Calculated properties

When gaseous NbCl5(thf) (name: pentachloro(tetrahydrofuran)niobium) is calculated with binary-encounter-Bethe (BEB) theory on G0W0 levels//ωB97X-D3(BJ) (remark: not checked against measurements), the total ionization cross section at an incident electron energy of 100 eV is 33.3 Å², the total ionization cross section at an incident electron energy of 200 eV is 26.1 Å², the total ionization cross section at an incident electron energy of 500 eV is 15.1 Å² and the total ionization cross section at an incident electron energy of 1000 eV is 9.11 Å². When the band of the antisymmetric deformation of CH3 bonded to O (6 modes per cell) at the reacting site before the step O-Hf(OMe)3* → O-HfH(OMe)2* + H2C=O (earlier: Hf(OMe)4 monomer binds at O-H and loses OMe as MeOH) on α-cristobalite SiO2(101) with 4.9 single silanols per nm² (1.6 nm² cell) is calculated with rev-vdW-DF2 (remark: not checked against measurements), the out-of-plane IR intensity per cell is 8.4 km/mol. We ran r²SCAN molecular dynamics on the recoil ejection of HfCl from the surface of chlorinated m-HfO2(-111) with 2.3 on-top Cl and 6.9 bridge-site Cl per nm² (collective outward surface-normal recoil of 15.58 eV on HfCl with its co-shared ligands, 6 Hf-O, 1 Hf-Cl and 1 Cl-Hf substrate bonds, Hf 2.88 Å below the highest atom, 1.31 nm² cell, 0 K, one trajectory, ejecta = kicked atoms and ligands that came along, less those that separated) (remark: may be off, as the trajectory didn't conserve energy well) and found that its surface-ward force on the departing fragment at 137.69 fs is 1.89 eV/Å, its surface-ward force on the departing fragment at 167.68 fs is 1.06 eV/Å, its surface-ward force on the departing fragment at 203.68 fs is -0.62 eV/Å, its surface-ward force on the departing fragment at 236.68 fs is 0.43 eV/Å, its surface-ward force on the departing fragment at 272.68 fs is -0.78 eV/Å and its surface-ward force on the departing fragment at 308.68 fs is 0.02 eV/Å. We ran DFT-r2SCAN on a vacancy of Te in ZnTe (F-43m) (net spin 0 μB at charge +2 and 1 μB at charge +1) (remark: one charge is never the lowest (negative U); this method missed its lab check) and found that its ε(+2/+1) − Ev is 1.24 eV and its Ec − ε(+2/+1) is 0.56 eV. When the V(O)-F(O) complex in alpha-aluminium oxide (R-3c, #167) (μ_tot(q = +3) = 0 μB, μ_tot(q = +2) = 1 μB, q = +3 in a metastable atomic configuration) is calculated with DFT-r2SCAN (remark: the pair isn't bound at some charges), the ΔQ (+3/+2) is 1.86 amu^½ Å and the maximum ionic displacement between the +3 and +2 charge states is 0.20 Å. When the reaction NiCp2(g) + CH3CH(CH3)OH(g) → Ni(s) + 2 CpH(g) + CH3C(CH3)O(g) is calculated with rev-vdW-DF2 (remark: this method missed its lab check, putting depositions too far uphill), the electronic energy of reaction is -0.18 eV, the free energy of reaction, ΔGr, at 200 °C and a partial pressure of 1 bar for each gas is -1.10 eV, the free energy of reaction, ΔGr, at 300 °C and a partial pressure of 1 bar for each gas is -1.27 eV and the free energy of reaction, ΔGr, at 400 °C and a partial pressure of 1 bar for each gas is -1.44 eV. We ran r²SCAN+rVV10 on the reaction N-SiHCl2* + H → N-SiCl2* + H2 (hydrogen abstraction by a radical; following N-H* + SiHCl3 → N-SiHCl2* + HCl; the grafted Si is bonded to one NH of the surface) on (0001) surface of β-Si3N4 covered with NH2 (6.0 nm⁻²) and NH (6.0 nm⁻²) (simulation box cross-sectional area: 1.50 nm2) (remark: not checked against measurements; no other adsorption site was searched) and found that its reactant adsorption energy (negative if bound) is -0.11 eV. We ran HSE06 on r²SCAN geometries on a Zn atom (bonded to 3 O at 1.87 to 1.99 Å) in amorphous InGaZnO_x (In/Ga/Zn molar ratio 1/1/2) (no defects, quench #7) (remark: such values missed their lab check; a learned potential made the glass) and found that its ⁶⁷Zn C_Q is 50.4 MHz.